We ran r2SCAN with HSE06 band edges on interstitial H (H<sub>i</sub>) in LaCuS<sub>2</sub> (P2<sub>1</sub>/c) (remark: further charges may be stable) and found that its transition level above valence band (+1/-1) is 1.06 eV and its transition level below conduction band (+1/-1) is 1.13 eV.
We ran r2SCAN with HSE06 band edges on a substitutional Al impurity at the Zn site (Al<sub>Zn</sub>) in Mg<sub>5</sub>ZnO<sub>6</sub> (C2/m) (at the chemical potential limit most favorable to the defect) and found that its formation energy with Fermi level in mid gap is 0.07 eV.
When a (10-11) slab of CoNb<sub>4</sub>S<sub>8</sub> (P6<sub>3</sub>/mmc) (a half layer of S termination above 2 S and 4 Nb) is calculated with r²SCAN, the work function is 5.26 eV.
When the N-H pair (N<sub>O</sub>–H<sub>i</sub>) in cassiterite (SnO<sub>2</sub>) is calculated with r²SCAN, the binding energy (positive if they attract) (N_O(+1) + H_i(+1) → N_O–H_i(+2)) is -0.08 eV, the binding energy (positive if they attract) (N_O(0) + H_i(+1) → N_O–H_i(+1)) is 0.08 eV and the binding energy (positive if they attract) (N_O(-1) + H_i(+1) → N_O–H_i(0)) is 1.97 eV.
We ran DD-RSH-CAM on a substitutional Au impurity at the Zr site (Au<sub>Zr</sub>) in baddeleyite (ZrO<sub>2</sub>) and found that its zero phonon line (hole capture at charge -2) is 3.63 eV, its relaxation energy (hole capture at charge -2) is 1.36 eV, its mean phonon energy (hole capture at charge -2) is 65 meV, its lower bound on the Huang Rhys factor (hole capture at charge -2) is 20.8, its classical barrier to nonradiative capture (hole capture at charge -2) is 0.95 eV and its emission peak if radiative (hole capture at charge -2) is 2.27 eV.
We ran HSE06 on the As-P pair (As<sub>Si</sub>–P<sub>Si</sub>) in 4H-SiC and found that its metastable transition level above valence band (+2/+1) is 2.82 eV, its metastable transition level below conduction band (+2/+1) is 0.32 eV, its metastable transition level above valence band (+1/0) is 2.81 eV and its metastable transition level below conduction band (+1/0) is 0.33 eV.
When As on Si's site next to a vacancy of Si in α-quartz SiO2 (P3221) is calculated with PBE0, the binding energy (positive if they attract) (As_Si(+1) + v_Si(-1) → As_Si–v_Si(0)) is 2.75 eV.
We ran DD-RSH-CAM on a substitutional N impurity at the O site (N<sub>O</sub>) in BaLa<sub>2</sub>PtO<sub>5</sub> (P4/mbm) (on the crystallographic 8k site with (x, y, z) = (0.36, 0.86, 0.25)) and found that its transition level above valence band (+1/0) is 1.63 eV, its transition level below conduction band (+1/0) is 2.96 eV, its transition level above valence band (0/-1) is 2.08 eV and its transition level below conduction band (0/-1) is 2.50 eV.
We ran HSE06 on interstitial H (H<sub>i</sub>) in ZnTe (remark: shallow levels aren't counted) and found that its highest stable charge is 1 e and its lowest stable charge is -1 e.
We ran r2SCAN+U on a (0001) slab of ilmenite-type NiMnO<sub>3</sub> (Ni termination above 3 O) and found that its surface energy is 1.05 J/m2.
We ran r2SCAN+rVV10 with HSE06 band edges on a substitutional Ti impurity at the Al site (Ti<sub>Al</sub>) in wurtzite AlSb and found that its zero phonon line (hole capture at charge -1) is 0.94 eV, its relaxation energy (hole capture at charge -1) is 0.06 eV, its emission peak if radiative (hole capture at charge -1) is 0.87 eV and its emission width at 300 K (hole capture at charge -1) is 0.13 eV.
We ran r²SCAN on Pd3Te2 (R32) and found that its calculated band gap with spin-orbit coupling is 0.00 eV.
We ran HSE06 on a substitutional Co impurity at the La site (Co<sub>La</sub>) in A-La<sub>2</sub>O<sub>3</sub> and found that its transition level above valence band (+1/0) is 0.94 eV, its transition level below conduction band (+1/0) is 4.34 eV, its transition level above valence band (0/-1) is 2.02 eV, its transition level below conduction band (0/-1) is 3.25 eV, its transition level above valence band (-1/-2) is 4.44 eV and its transition level below conduction band (-1/-2) is 0.84 eV.
We ran r2SCAN+rVV10 on PuO<sub>2</sub>(SeO<sub>3</sub>) (P2<sub>1</sub>/m) and found that its exfoliation energy is 21.6 meV/Å², its exfoliation energy is 60 meV/atom and its layer ionisation energy is 7.26 eV.
We ran HSE06 on the In-Si pair (In<sub>Zn</sub>–Si<sub>Zn</sub>) in ZnO and found that its binding energy (positive if they attract) (Fermi level at the valence band's top) is -0.94 eV, its binding energy (positive if they attract) (Fermi level at mid-gap) is -0.94 eV, its binding energy (positive if they attract) (Fermi level at the conduction band's bottom) is -0.94 eV and its binding energy (positive if they attract) (between neutral defects) is -0.94 eV.
We ran r2SCAN+rVV10 on PtSe<sub>4</sub> (P2<sub>1</sub>/c) and found that its layer thickness between outermost nuclei is 3.80 Å, its layer spacing in the crystal is 6.64 Å and its shortest contact between layers is 3.34 Å.
When a (001) slab of CaCo<sub>2</sub>GeSi (I4mm) (Ca termination above Si and, on the other side, Ge termination above 2 Co) is calculated with r²SCAN, the mean surface energy is 1.27 J/m² and the mean tensile surface stress averaged over directions is 0.6 N/m.
When a (010) slab of MnFeO(BO<sub>3</sub>) (Pnma) (MnFeO(BO3) termination above MnFeO(BO3)) is calculated with r2SCAN+U, the moment within spheres of topmost atoms (Mn) is 3.99 μB, the moment within spheres of topmost atoms (Fe) is 3.36 μB and the moment within spheres of topmost atoms (O) is 0.08 μB.
When the (110) surface of Ba2RuF8 (C2/m) (ending in F over Ba, from the bulk band edges) is calculated with HSE06, the electron affinity is 3.86 eV.
When a vacant O site (Va<sub>O</sub>) in cubic Sc<sub>2</sub>O<sub>3</sub> (Ia-3) is calculated with r²SCAN (remark: at or just beyond a band edge in HSE06), the transition level above valence band (-1/-2) is 4.87 eV.
We ran HSE06 on diffusion of interstitial Ti in zinc-blende ZnS (charge state +2, unpaired electrons: 2) (remark: this method missed its lab check) and found that its migration barrier (in all three dimensions) is 1.22 eV.
When As on S's site in Ba3ThSe5S2 (Imm2) is calculated with r2SCAN+rVV10 with HSE06 band edges, the unpaired electrons (charge +1) is 0.00, the unpaired electrons (charge 0) is 1 and the unpaired electrons (charge -1) is 0.00.
When In vacancy in RbIn5S8 (C2/m) (site 4i at 0.15 0 0.42, in the growth that favours it most) is calculated with r2SCAN with HSE06 band edges (remark: further charges may be stable), the formation energy with Fermi level in mid gap is 1.51 eV.
When a substitutional Be impurity at the B site (Be<sub>B</sub>) in Ag<sub>2</sub>AlBS<sub>4</sub> (I-4) is calculated with r2SCAN with HSE06 band edges, the transition level above valence band (0/-1) is 0.18 eV and the transition level below conduction band (0/-1) is 3.05 eV.
We ran r²SCAN on a (0001) slab of Sc<sub>3</sub>Rh<sub>4</sub>Cu (R-3m) (a half layer of Cu termination above Rh) and found that its work function is 4.37 eV.
When a substitutional Li impurity at the Zn site (Li<sub>Zn</sub>) in LiNbO3-type ZnGeO<sub>3</sub> (R3c) (at the chemical potential limit most favorable to the defect) is calculated with r2SCAN with HSE06 band edges (remark: further charges may be stable), the formation energy with Fermi level at valence band top (charge +1) is 2.33 eV, the formation energy with Fermi level at valence band top (charge 0) is 1.97 eV and the formation energy with Fermi level at valence band top (charge -1) is 2.65 eV.
We ran r²SCAN on a neutral Se vacancy in Nb2Se3 (P21/m) (site 2e at 0.73 0.25 0.01, Se-rich) and found that its unrelaxed formation energy is 3.34 eV and its change of net moment is 0.0 μB.
When the C-Si pair (C<sub>O</sub>–Si<sub>Al</sub>) in α-Al<sub>2</sub>O<sub>3</sub> (R-3c) is calculated with r²SCAN (remark: the host may rearrange around C_O–Si_Al(+7); C_O–Si_Al(+7) may not be converged; C_O–Si_Al(+5) has rearranged away from the named sites; C_O–Si_Al(+5) may not be converged; the host may rearrange around C_O–Si_Al(+5)), the transition level above valence band (+7/+5) is -0.35 eV.
When the Nb-F pair (Nb<sub>Hf</sub>–F<sub>i</sub>) in m-HfO<sub>2</sub> is calculated with HSE06 (remark: Nb_Hf–F_i can rearrange into a lower defect; F_i(+1) can rearrange into a lower defect; F_i can rearrange into a lower defect), the binding energy (positive if they attract) (Fermi level at the host's own trapped hole's level) is -0.37 eV.
When a (10-10) slab of NiAs-type CrTe (Te termination above 2 Cr) is calculated with r²SCAN, the outer atoms move out from slab middle (Te) is 0.00 Å.
We ran r²SCAN on BaSbF<sub>5</sub> (Pbcm) and found that its energy above hull is 0.0 meV/atom, its cohesive energy is 4.56 eV/atom, its density is 4.79 g/cm³ and its formation energy with spin-orbit coupling is -3.268 eV/atom.
When a (010) slab of 2-MnP<sub>4</sub> (P termination above P and Mn) is calculated with r²SCAN, the tensile surface stress averaged over directions is 1.3 N/m.